a free-standing (001) film of 2 cation layers cut from tetragonal (P42/nmc) ZrO2, indexed on a 3.6 × 3.6 × 5.2 Å cell, with 2 H2O taken up on each face per 26 Å² cell by HSE06 on r2SCAN+rVV10 geometries (remark: not checked against measurements; it may have no barrier to the lower form; sensitive to the arrangement of H; only metastable; the k-mesh can miss a band edge) -> electron affinity (E_vac − bulk EC), higher-E_vac face 1.14 eV, electron affinity E_vac − EC (bulk EC, lower of the two faces' vacuum levels) 0.49 eV